First-principles data

SbTe3 in Cmcm by rVV10 -> DOS within ~0.2 eV of EF 0.546 states/eV per atom
Re3Ge in I4/mmm by LDA (VWN) -> DOS within ~0.2 eV of EF 1.157 states/eV per atom, ⟨vF⟩ 3.962 10⁵ m/s